We ran HSE on Mg$_{2}$Y$_{3}$Sc (P4/mmm) and found that its lowest optical phonon at the zone centre (negative if imaginary) is 69.18 cm⁻¹. We ran BEEF-vdW on KHCl2 (R-3m) and found that its lowest optical phonon at the zone centre (negative if imaginary) is -43.18 cm⁻¹. We ran GGA-PBEsol on BaTaBiO6 (P312) and found that its lowest optical phonon at the zone centre (negative if imaginary) is 58.37 cm⁻¹, its mean electronic relative permittivity is 4.699, its long-wavelength refractive index (mean over directions) is 2.168 and its birefringence (extraordinary less ordinary index) is -0.490. When Cd$_{2}$HgS$_{2}$Se (Imm2) is calculated with r²SCAN, the lowest optical phonon at the zone centre (negative if imaginary) is 28.08 cm⁻¹. When Mo$_{4}$S$_{3}$SeTe$_{4}$ (P3m1) (-0.8% biaxial strain parallel to (0001)) is calculated with r²SCAN+rVV10, the lowest optical phonon at the zone centre (negative if imaginary) is 15.87 cm⁻¹. When Ti$_{3}$Co (Immm) (sheared by +1.5% between the [100] and [001] axes) is calculated with r²SCAN, the lowest optical phonon at the zone centre (negative if imaginary) is 143.5 cm⁻¹. We ran GGA-PBEsol on AlBP$_{2}$ (R3m) (P = 4 GPa) and found that its lowest optical phonon at the zone centre (negative if imaginary) is 120.3 cm⁻¹, its mean lattice thermal conductivity at 300 K is 70.18 W/(m K), its lattice thermal conductivity across the c axis at 300 K is 73.40 W/(m K), its lattice thermal conductivity along the c axis at 300 K is 63.75 W/(m K) and its mean lattice thermal conductivity at 300 K with a single isotope of each element is 71.25 W/(m K). We ran GGA-PBEsol on V$_{2}$MoN$_{3}$ (R32) (in the unit cell of Ta$_{2}$MoN$_{3}$) and found that its lowest optical phonon at the zone centre (negative if imaginary) is 198.6 cm⁻¹. When Mo$_{2}$N (R$\bar{3}$m) (P = 8 GPa) is calculated with r²SCAN, the lowest optical phonon at the zone centre (negative if imaginary) is 135.8 cm⁻¹. When Au$_{2}$Zn$_{4}$GeSi (P$\bar{6}$m2) is calculated with MACE-MPA-0 (machine-learned potential), the lowest optical phonon at the zone centre (negative if imaginary) is -65.15 cm⁻¹. When InGa$_{5}$Sb$_{6}$ (P3m1) is calculated with r²SCAN, the lowest optical phonon at the zone centre (negative if imaginary) is 27.62 cm⁻¹. When ZrSe$_{2}$ (R$\bar{3}$m) is calculated with rVV10, the lowest optical phonon at the zone centre (negative if imaginary) is 19.94 cm⁻¹. We ran GGA-PBEsol on MgHgZn2Se4 (P-4m2) (-1.5% biaxial strain in the (001) plane) and found that its lowest optical phonon at the zone centre (negative if imaginary) is 26.92 cm⁻¹. When MgZrRu$_{4}$ (F$\bar{4}$3m) is calculated with PET-OMAD-S (machine-learned potential), the lowest optical phonon at the zone centre (negative if imaginary) is -66.27 cm⁻¹. We ran PET-OMAD-S (machine-learned potential) on SrZrO$_{2}$Te (P4mm) and found that its lowest optical phonon at the zone centre (negative if imaginary) is 86.79 cm⁻¹. We ran LDA on H$_{5}$NBr$_{2}$ (Imm2) (P = 6 GPa) and found that its lowest optical phonon at the zone centre (negative if imaginary) is 96.61 cm⁻¹.